Simulation summary

According to DFT (r2SCAN), a (011) slab of Sr2ScO2(BO3) (space group Ima2, orthorhombic) has a surface energy of 1.22 J/m².
At the r²SCAN+rVV10 level, a (10-11) slab of Na6Bi2O (space group R-3, rhombohedral) (remark: perhaps lowered by a distortion) shows a surface energy of 0.40 J/m².
According to r²SCAN+rVV10, the (112) surface of BaPdGa6 (space group P4/mmm) has a surface energy of 1.12 J/m².
According to DFT (r2SCAN), a (130) slab of Be2BPN4 (space group P2_1/c, monoclinic) has a surface energy of 1.50 J/m².
At the r²SCAN+rVV10 level, the (01-15) surface of RbTl3Cl2F2 (space group R-3m) shows a surface energy of 0.24 J/m².
At the DFT (r2SCAN) level, a (201) slab of Sc3WRu4 (space group P4/mmm, tetragonal) shows a surface energy of 2.40 J/m².
At the r²SCAN+rVV10 level, a (010) slab of Al3SbP2 (space group Cmc2_1, orthorhombic) shows a surface energy of 0.88 J/m².
According to r²SCAN+rVV10, a (102) slab of ordered GeSe0.5S0.5 (space group P2_1/m, monoclinic) has a surface energy of 0.33 J/m².
According to r²SCAN+rVV10, a (100) slab of BaAg2O2 (space group I4_1/amd, tetragonal) has a surface energy of 0.72 J/m².
At the r²SCAN+rVV10 level, a (331) slab of LiAlC (space group F-43m, cubic) (remark: may be polar) shows a surface energy of 1.87 J/m².
At the DFT (PBEsol) level, a (107) slab of ThZrBi (space group I4/mmm, tetragonal) shows a surface energy of 1.25 J/m².
According to DFT (r2SCAN), a (11-29) slab of YOsIr (space group R-3m, rhombohedral) has a surface energy of 2.27 J/m².
At the DFT (r2SCAN) level, a (20-1) slab of Zr8O2N3 (space group C2/m, monoclinic) shows a surface energy of 1.92 J/m².
According to DFT (PBEsol), a (221) slab of Cu3Au-type Pt3Sn has a surface energy of 1.66 J/m².
According to r²SCAN+U+rVV10, a (001) slab of ordered W0.5Mo0.5O3 (space group P-1, triclinic) has a surface energy of 0.48 J/m².
At the DFT (r2SCAN) level, a (21-30) slab of Ti6Ru6OsAl (space group R-3, rhombohedral) shows a surface energy of 3.03 J/m².
At the DFT (r2SCAN) level, a (001) slab of Li2B3C2N (space group Cmcm, orthorhombic) shows a surface energy of 0.80 J/m².
At the DFT (r2SCAN) level, the (11-26) surface of ScTi2Tc4 (space group R-3m) shows a surface energy of 2.82 J/m².
According to DFT (r2SCAN), a (0001) slab of CeMgZr3N6 (space group R3m, rhombohedral) has a surface energy of 0.82 J/m².
At the DFT (r2SCAN) level, a (13-1) slab of MnAlSi (space group C2/c, monoclinic) (NSP calculation) shows a surface energy of 2.01 J/m².
At the r²SCAN+rVV10 level, a (0001) slab of ordered Na0.75Li0.25BeSb (space group P-3m1, trigonal) (alternate slab termination) (remark: may be polar) shows a surface energy of 0.77 J/m².
At the DFT (r2SCAN) level, a (011) slab of Sr2Ni2GeP (space group P2_1, monoclinic) (NSP calculation) shows a surface energy of 0.99 J/m².
According to DFT (r2SCAN), the (010) surface of FeSbO4 (space group P2/c) has a surface energy of 1.16 J/m².
According to DFT (r2SCAN), a (001) slab of TaNiPd4Au4 (space group Amm2, orthorhombic) (NSP calculation) has a surface energy of 0.86 J/m².